Computed values

At the DFT-HSE06 level, the (110) face of Y₃CuO₆ (space group P-1, triclinic) (film 11.5 angstroms in thickness) shows a mean distance to the nearest neighbour of 2.017 Å, a distance between the film's outermost nuclei of 10.49 Å and a shortest distance between two atoms of 1.824 Å.
At the DFT-r2SCAN level, the (10-10) face of RhCu₅ (space group R32, rhombohedral) (film 5.1 angstroms in thickness) shows a mean distance to the nearest neighbour of 2.454 Å, a distance between the film's outermost nuclei of 3.865 Å and a shortest distance between two atoms of 2.403 Å.
At the DFT-r2SCAN level, the (110) surface of Ba2YMoO6 (space group Fm-3m) (8.8 Å film) shows a mean distance to the nearest neighbour of 2.137 Å, a distance between the film's outermost nuclei of 8.366 Å and a shortest distance between two atoms of 1.780 Å.
At the DFT-r2SCAN level, the (001) face of Ba₂Sr₆Ca (space group C2/m, monoclinic) (film 11.9 angstroms in thickness) shows a mean distance to the nearest neighbour of 4.152 Å, a distance between the film's outermost nuclei of 10.99 Å and a shortest distance between two atoms of 4.016 Å.